Calculated properties

Q: What does DFT (r2SCAN) give for Ga on Al's site at the threading mixed (a+c) dislocation in AlN (P63mc) (Burgers vector 1/3⟨11-23⟩, line along [0001], glide plane (1-100), lowest core structure found, one defect per 10.0 Å of line)?
A: The distance between Ga and its closest neighboring atom at the core, charge 0 is 1.96 angstrom, the net atomic charge of Ga at the dislocation core from Löwdin population analysis, charge state 0 is 0.81 e, the core-centre distance of the minimum-energy site, charge 0 is 3.8 angstrom and the excess Voronoi volume, in the undecorated dislocation core, of the lowest-energy site for defect charge 0 is 15.1 %.

Q: What does DFT (r2SCAN) give for Ga on Si's site at the Si core of the basal 30° Shockley partial in SiC (P63mc) (4H polytype, Burgers vector 1/3⟨1-100⟩, line along ⟨11-20⟩, glide plane (0001), core structure: glide set, with its core atoms paired along the line, one defect per 12.3 Å of line)?
A: The nearest-neighbour distance of Ga in the bulk, charge state -1 is 2 angstrom and the net charge on the gallium atom from Löwdin population analysis, for the bulk defect with total charge -1 is 0.53 e.

Task: estimate the DFT-PBEsol result for Cu-site Ga impurity at the 60° dislocation (b = 1/2⟨110⟩) in cubic Cu (copper) (Fm-3m, no. 225) (Burgers vector 1/2⟨110⟩, line along ⟨110⟩, glide plane (111), one defect per 7.6 Å of line).
Answer: shortest bond length of Ga at the dislocation core 2.46 angstrom, Löwdin atomic charge of Ga at the dislocation core -1.46 e, distance from the dislocation core center to the most stable site 3.5 angstrom and excess Voronoi cell volume at its preferred segregation site in the solute-free core 5.9 %

Task: estimate the DFT (r2SCAN) result for an extra Ga atom in porous organosilicate glass (SiCOH) with two methyl groups to three Si (charge +2, mean over cells' lowest sites) (remark: this method missed its lab check; the glass is a bond-switching model).
Answer: distance between Ga and the closest atom 1.99 angstrom

Task: estimate the DFT-PBEsol result for gallium on the ruthenium site at the prism-plane a-type edge dislocation in hexagonal Ru (ruthenium) (P6$_3$/mmc, no. 194) (Burgers vector 1/3⟨11-20⟩, line along [0001], glide plane (1-100), one defect per 8.5 Å of line).
Answer: shortest bond length of Ga at the dislocation core 2.58 angstrom, Löwdin atomic charge of Ga at the dislocation core -0.73 e, distance from the dislocation core center to the most stable site 1.6 angstrom and excess Voronoi cell volume at its preferred segregation site in the solute-free core 21.2 %

Q: What does DFT (r2SCAN) give for Ga substituting for Ge at the Lomer dislocation in cubic Ge (germanium) (Fd-3m, no. 227) (Burgers vector 1/2⟨110⟩, line along ⟨110⟩, glide plane (001), core structure: 5/7 ring, one defect per 16.1 Å of line) (remark: the crystal between the cell's cores is strongly sheared)?
A: The nearest-neighbour distance of Ga in the bulk, charge state -1 is 2.43 angstrom and the net charge on the gallium atom from Löwdin population analysis, for the bulk defect with total charge -1 is -0.12 e.

Task: estimate the DFT (r2SCAN) result for Ga on Si's site at the 90° Shockley partial in Si (Fd-3m) (Burgers vector 1/6⟨112⟩, line along ⟨110⟩, glide plane (111), core structure: glide set, with the single-period reconstruction, one defect per 15.4 Å of line).
Answer: nearest-neighbour distance of Ga in the bulk, charge state -1 2.38 angstrom and net charge on the gallium atom from Löwdin population analysis, for the bulk defect with total charge -1 -0.26 e

Task: estimate the DFT-PBEsol result for Ga on W's site at the 1/2⟨111⟩ screw dislocation in W (Im-3m) (Burgers vector 1/2⟨111⟩, line along ⟨111⟩, one defect per 8.2 Å of line).
Answer: d$_{NN}$(Ga) in the bulk 2.75 angstrom and Löwdin charge of Ga in the bulk -0.79 e

Task: estimate the DFT (r2SCAN) result for an interstitial Ga atom in organosilicate glass (SiCOH) with a single methyl group per Si (charge +1, mean over cells' lowest sites) (remark: this method missed its lab check; the glass is a bond-switching model).
Answer: distance between Ga and the closest atom 2.31 angstrom

Task: estimate the DFT (r2SCAN) result for an extra Ga atom in amorphous SiOₓ with x = 1.5 (charge +3, mean over cells' lowest sites) (remark: this method missed its lab check; the glass is a bond-switching model).
Answer: distance between Ga and the closest atom 2.12 angstrom

Q: What does DFT (r2SCAN) give for an extra Ga atom in H-free amorphous silicon oxycarbide with 9% C (charge +1, mean over cells' lowest sites) (remark: this method missed its lab check; the glass is a bond-switching model)?
A: The distance between Ga and the closest atom is 2.46 angstrom.

Q: What does DFT (r2SCAN) give for Ga_P at the perfect screw dislocation in cubic InP (indium phosphide) (F-43m, no. 216) (Burgers vector 1/2⟨110⟩, line along ⟨110⟩, core structure: glide set, reconstructed with a double period, one defect per 16.7 Å of line)?
A: The distance between Ga and its closest neighboring atom at the core, charge 0 is 2.36 angstrom, the net atomic charge of Ga at the dislocation core from Löwdin population analysis, charge state 0 is -0.03 e, the core-centre distance of the minimum-energy site, charge 0 is 0.6 angstrom and the excess Voronoi volume, in the undecorated dislocation core, of the lowest-energy site for defect charge 0 is -3.9 %.

Q: What does DFT-PBEsol give for Ga solute substituting for Rh at the edge dislocation with Burgers vector 1/2⟨110⟩ in cubic Rh (rhodium) (Fm-3m, no. 225) (Burgers vector 1/2⟨110⟩, line along ⟨112⟩, glide plane (111), one defect per 9.3 Å of line)?
A: The d$_{NN}$(Ga) in the bulk is 2.68 angstrom and the Löwdin charge of Ga in the bulk is -0.70 e.

Q: What does DFT (r2SCAN) give for Ga_Al at the ISF on the (111) plane in cubic Al (aluminum) (Fm-3m, no. 225)?
A: The distance between gallium and its closest atom, for Ga on the site nearest the fault plane is 2.831 angstrom, the nearest-neighbor distance of Ga far from the fault is 2.834 angstrom and the defect relaxation volume away from the fault, in the bulk-like region is 0.7 Å3.

Task: estimate the DFT (r2SCAN) result for Ga substituting for As at the As core of a 90° Shockley partial in cubic GaAs (gallium arsenide) (F-43m, no. 216) (Burgers vector 1/6⟨112⟩, line along ⟨110⟩, glide plane (111), core structure: glide set, with the double-period reconstruction, one defect per 16.0 Å of line).
Answer: nearest-neighbour distance of Ga in the bulk, charge state -1 2.38 angstrom, net charge on the gallium atom from Löwdin population analysis, for the bulk defect with total charge -1 -0.25 e and Hirshfeld moment on the Ga atom in the bulk crystal (q = -1) 0.20 μB

Q: What does DFT (r2SCAN) give for an extra Ga atom in hydrogenated amorphous silicon nitride (SiN:H) with 20% H (charge +1, mean over cells' lowest sites) (remark: this method missed its lab check; the glass is a bond-switching model; the guest binds to a flaw of the glass in some cells)?
A: The distance between Ga and the closest atom is 1.73 angstrom.